Calculated properties

1. hexagonal Ti2W3C2N3 (No. 187): r2SCAN atomic volume 10 Å³ per atom